DFT results

The Al-Pt pair (Al_Si–Pt_Si) in silicon (Si) (charge 0, spin 1/2, about C1 symmetry, nucleus: Si with 4 Si at 2.35 to 2.36 Å, 3.78 Å from the atom with the most spin) was studied in HSE06 (remark: the isotropic part lacks core polarization), where its eigenvalue of A(²⁹Si) closest to zero equals -12.4 MHz, its intermediate-magnitude principal value of the ²⁹Si hyperfine tensor equals -12.8 MHz and its ²⁹Si principal hyperfine coupling constant of largest magnitude equals -23.2 MHz.

Within HSE06, a Si vacancy defect in beta-silicon nitride (charge 0, spin 1, about Cs symmetry, nucleus: Si with 4 N at 1.70 to 1.74 Å, 1.7 Å from the atom with the most spin, mean of 2 alike) (remark: the isotropic part lacks core polarization) is found to have an eigenvalue of A(²⁹Si) closest to zero of 15.1 MHz, an intermediate-magnitude principal value of the ²⁹Si hyperfine tensor of 16.4 MHz and a ²⁹Si principal hyperfine coupling constant of largest magnitude of 16.5 MHz.

Within HSE06, a substitutional Pt impurity at the Si site in alpha-quartz silica (charge 0, spin 1, about C2 symmetry, nucleus: Si with 4 O at 1.61 to 1.63 Å, 3.17 Å from the atom with the most spin, mean of 2 alike) (remark: the isotropic part lacks core polarization) is found to have an eigenvalue of A(²⁹Si) closest to zero of 4.58 MHz, an intermediate-magnitude principal value of the ²⁹Si hyperfine tensor of 5.39 MHz and a ²⁹Si principal hyperfine coupling constant of largest magnitude of 5.77 MHz.

N on C's site next to P on C's site in 4H-SiC [P63mc] (4H polytype, charge +1, spin 1/2, on the hexagonal site of C and the hexagonal site of C, about C1 symmetry, nucleus: Si with 2 C at 1.85 Å, 1 N at 1.88 Å and 1 P at 2.20 Å, with the most spin) was studied in HSE06 (remark: sensitive to the k-mesh; the isotropic part lacks core polarization), where its eigenvalue of A(²⁹Si) closest to zero equals -68.5 MHz, its intermediate-magnitude principal value of the ²⁹Si hyperfine tensor equals -68.9 MHz and its ²⁹Si principal hyperfine coupling constant of largest magnitude equals -143 MHz.

Within HSE06, a substitutional Zn impurity at the Si site in disilicon dinitride oxide (Si2N2O) [Cmc2_1, #36] (charge +1, spin 3/2, about C1 symmetry, nucleus: Si with 1 O at 1.61 Å and 3 N at 1.70 to 1.75 Å, 3.36 Å from the atom with the most spin, mean of 3 alike) (remark: not fully relaxed; the isotropic part lacks core polarization) is found to have an eigenvalue of A(²⁹Si) closest to zero of 9.07 MHz, an intermediate-magnitude principal value of the ²⁹Si hyperfine tensor of 9.28 MHz and a ²⁹Si principal hyperfine coupling constant of largest magnitude of 9.56 MHz.